Computed values

## Co8OsO4(SO4)7 (P1)
r2SCAN+U results
compression modulus: 81 GPa

## Ir₆ZnGa₅ (Immm)
DFT-r2SCAN results
compression modulus: 247 GPa

## CoAl₃O₆ (R-3)
DFT-r2SCAN results
compression modulus: 260 GPa

## AgPd₃Hf₄Ti₈S₂₄ (P-31m)
DFT-r2SCAN results
compression modulus: 61 GPa

## Ca₂PbY₂O₄(BO₃)₂ (P2₁/c)
DFT-r2SCAN results
compression modulus: 119 GPa

## Ca₂OSe (Pmmm)
DFT-r2SCAN results
compression modulus: 68 GPa

## TaNi3 (Pmmn)
DFT-r2SCAN results
compression modulus: 244 GPa

## SrZn₂Si₂ (I4/mmm)
DFT-r2SCAN results
compression modulus: 72 GPa

## Ac₂NiPdIn (Amm2)
DFT-r2SCAN results
compression modulus: 61 GPa

## orthorhombic perovskite SrPbO₃
DFT-r2SCAN results
compression modulus: 124 GPa

## Sc₂Cr₃O₁₂ (P-1)
r2SCAN+rVV10 results
compression modulus: 34 GPa

## LaZr₃N₄ (Pm-3m)
DFT-r2SCAN results
compression modulus: 215 GPa

## KBaGaC6 (P-3m1)
r2SCAN+rVV10 results
compression modulus: 74 GPa

## YScSi (I4/mmm)
DFT-PBEsol results
compression modulus: 78 GPa

## Sr₅Bi₃O₁₂ (P-1)
DFT-r2SCAN results
compression modulus: 112 GPa

## Sm₃AlS₆ (Cmc2₁)
DFT-r2SCAN results
compression modulus: 68 GPa